First-principles data

HfTe2 in P-3m1, neutral Hf vacancy, 27-atom cell by PBE+D3(BJ) -> electronic density of states near the Fermi level (within about 0.4 eV) 0.388 states/eV per atom
NiCu4 in R-3m by MACE-MPA-0 (machine-learned potential) -> G$_{Hill}$ 55.01 GPa, E$_{Hill}$ 146.2 GPa, elastic constant C$_{11}$ 243.6 GPa, elastic constant C$_{12}$ 105.0 GPa, elastic constant C$_{13}$ 81.39 GPa, elastic constant C$_{33}$ 259.7 GPa
macedonite (TiPbO$_{3}$), H at the O position ($\mathrm{H_{O}}$) (next to 1 Ti), x_H = 5.56% by PBEsol (remark: doubtful: the moment doesn't fit the electron count, so bands are partly filled on this k-mesh) -> net spin magnetic moment per cell 0.645 μ_B, largest single-site spin moment (m$_{max}$) 0.155 μ_B
Hf$_{3}$Ge$_{2}$ in P4/mbm, (1 0 0) slab, 14.2 Å thick by rVV10 (remark: doubtful: it includes the strain energy of another functional's geometry) -> E$_{surf}$ 2.2 J m⁻²
Ti$_{4}$ZrN$_{5}$ in C2/m, (1 0 0) slab, 8.8 Å thick by r2SCAN (remark: doubtful: it includes the strain energy of another functional's geometry) -> E$_{surf}$ 2.7 J m⁻²
LiAgCl$_{2}$ in R$\bar{3}$m, (10$\bar{1}$0) slab, 5.4 Å thick by PBE -> EA 3.5 eV
TaSiC$_{2}$ in P3m1, neutral C-on-Si antisite ($\mathrm{C_{Si}}$) (site 1 of 2), +1.5% biaxial epitaxial strain on (0001) (ordered-phase indexing), 32-atom simulation cell by PBE -> electronic density of states near the Fermi level (within about 0.4 eV) 0.285 states/eV per atom
Nb$_{2}$TaHfC$_{4}$ in P4mm, neutral Hf-on-Ta antisite ($\mathrm{Hf_{Ta}}$), supercell of 32 atoms by r2SCAN+SOC -> electronic density of states near the Fermi level (within about 0.4 eV) 0.281 states/eV per atom
Pb$_{5}$S$_{4}$Te in C2/m by HSE06 -> calculated largest E$_{g}$ near the Fermi energy 1.014 eV, calculated electronic gap between occupied and empty levels 1.014 eV
In$_{2}$TeSe in R3m, 2D slab, 2-layer slab by LDA -> calculated direct band gap 0.784 eV
Cu$_{2}$Se in Cmcm, As at the Se position ($\mathrm{As_{Se}}$), x_As = 25% by PBE+D3(BJ)+SOC -> electronic density of states near the Fermi level (within about 0.4 eV) 0.186 states/eV per atom
VTl$_{2}$CS in P$\bar{6}$m2, (11$\bar{2}$0) slab, 5.2 Å thick by PBEsol -> calculated bandgap 0.0 eV